Compound; Symmetry; System; Method; Remark; Result; expt.
SrP3; C2/m; -; r²SCAN; -; "R at 589 nm 33.48 %; refractive index at a wavelength of 589 nm 3.650; k (589 nm) 0.571; refractive index at a wavelength of 193 nm 2.083; k (193 nm) 2.283"; -
galena (PbS); -; Bi incorporated on the Pb sublattice, 1 of 16 replaced; MS1; -; "R at 589 nm 45.63 %; refractive index at a wavelength of 589 nm 4.915; k (589 nm) 1.084; refractive index at a wavelength of 193 nm 0.848; k (193 nm) 1.608"; -
monoclinic Ga2AuAgZrMg2; No. 10; -; r²SCAN; -; "R at 589 nm 45.40 %; refractive index at a wavelength of 589 nm 3.264; refractive index at a wavelength of 193 nm 0.918; k (193 nm) 1.918"; -
Ga5N3Se3; Pmm2; -; r²SCAN; -; "R at 589 nm 24.34 %; refractive index at a wavelength of 589 nm 2.919; k (589 nm) 0.269; refractive index at a wavelength of 193 nm 2.404; k (193 nm) 2.066"; -
rhombohedral ZrNa2TeO6; No. 148; vanadium incorporated on the Zr sublattice, 1 of 4 replaced; GGA-PBEsol; -; "R at 589 nm 17.25 %; refractive index at a wavelength of 589 nm 2.407; k (589 nm) 0.166; refractive index at a wavelength of 193 nm 1.691; k (193 nm) 0.884"; -
Cd2Si; Fm-3m; -; GGA-PBEsol; -; "R at 589 nm 60.20 %; k (589 nm) 3.867; k (193 nm) 1.944"; -
triclinic In3AlZn4N4O4; No. 1; -; HSE; -; "R at 589 nm 19.34 %; refractive index at a wavelength of 589 nm 2.550; k (589 nm) 0.206; refractive index at a wavelength of 193 nm 2.278; k (193 nm) 0.788"; -
orthorhombic NbMg2As3; No. 36; -; GGA-PBEsol; -; "R at 589 nm 43.74 %; refractive index at a wavelength of 589 nm 3.090; k (589 nm) 2.290; refractive index at a wavelength of 193 nm 1.332; k (193 nm) 2.233"; -
tetragonal Al4CoRh3; No. 123; -; v2-sregTM; -; "R at 589 nm 48.22 %; refractive index at a wavelength of 589 nm 2.824; k (589 nm) 2.682; refractive index at a wavelength of 193 nm 2.221; k (193 nm) 1.831"; -
rhombohedral SnZnO3; No. 167; -; HSE06+BSE; -; "R at 589 nm 13.11 %; refractive index at a wavelength of 589 nm 2.135"; -
MgBeZn2O4; I-42m; Al substituting for Mg, 1 in 4; r²SCAN; -; "R at 589 nm 1.111 %; refractive index at a wavelength of 589 nm 1.231; k (589 nm) 0.045; refractive index at a wavelength of 193 nm 1.944; k (193 nm) 0.397"; -
orthorhombic Al3Hf; No. 69; -; GGA-PBEsol; -; "R at 589 nm 54.73 %; refractive index at a wavelength of 589 nm 5.031; refractive index at a wavelength of 193 nm 0.898; k (193 nm) 2.844"; -
tetragonal Ni2CeGe2; No. 139; Co incorporated on the Ni sublattice, 25% Co substitution; GGA-PBEsol; -; "R at 589 nm 46.23 %; refractive index at a wavelength of 589 nm 2.459; k (589 nm) 2.516; refractive index at a wavelength of 193 nm 1.881; k (193 nm) 2.357"; -
tetragonal Cd2CaSbBr3; No. 123; -; mBEEF; -; "R at 589 nm 22.56 %; refractive index at a wavelength of 589 nm 2.508; k (589 nm) 0.805; refractive index at a wavelength of 193 nm 1.602; k (193 nm) 1.152"; -
cubic NbBaO3; -; -; GGA-PBEsol; -; "R at 589 nm 4.134 %; refractive index at a wavelength of 589 nm 0.711; k (589 nm) 0.198; refractive index at a wavelength of 193 nm 1.772; k (193 nm) 0.464"; -
cubic V3ZrN4; No. 221; -; GGA-PBEsol; -; "R at 589 nm 62.45 %; refractive index at a wavelength of 589 nm 1.119; k (589 nm) 2.726; refractive index at a wavelength of 193 nm 1.789; k (193 nm) 1.962"; -
rhombohedral ZrPbO3; No. 167; -; HSE06+BSE; -; "R at 589 nm 21.34 %; refractive index at a wavelength of 589 nm 2.717"; ZrPbO3 (Pbam): refractive index = 2.18 (at 589 nm, middle principal value)
monoclinic Na6AsPS8; No. 6; -; TPSS; -; "R at 589 nm 11.96 %; refractive index at a wavelength of 589 nm 2.058; k (589 nm) 0.000; refractive index at a wavelength of 193 nm 2.335; k (193 nm) 0.973"; -
ZrTi5O8; Cmmm; -; r²SCAN; -; "R at 589 nm 80.87 %; refractive index at a wavelength of 589 nm 0.563; k (589 nm) 3.053; refractive index at a wavelength of 193 nm 2.213; k (193 nm) 0.455"; -
Sn5PbO8; P2/m; -; GGA-PBEsol; -; "R at 589 nm 20.18 %; refractive index at a wavelength of 589 nm 2.608; k (589 nm) 0.228; refractive index at a wavelength of 193 nm 1.842; k (193 nm) 1.784"; -
SrMoF6; C2; -; GGA-PBEsol; -; "R at 589 nm 5.364 %; refractive index at a wavelength of 589 nm 1.603; k (589 nm) 0.000; refractive index at a wavelength of 193 nm 1.700; k (193 nm) 0.711"; -
tetragonal CdCa2SbBr3; No. 123; -; mBEEF; -; "R at 589 nm 19.49 %; refractive index at a wavelength of 589 nm 2.341; k (589 nm) 0.685; refractive index at a wavelength of 193 nm 1.813; k (193 nm) 1.026"; -
cubic SnFe2Zr; No. 225; -; HSE; doubtful: two programs disagree under PBEsol; "R at 589 nm 44.12 %; k (589 nm) 0.209"; -
V3GeO8; Immm; -; GGA-PBEsol; -; "R at 589 nm 22.63 %; refractive index at a wavelength of 589 nm 2.795; k (589 nm) 0.216; refractive index at a wavelength of 193 nm 2.318; k (193 nm) 1.325"; -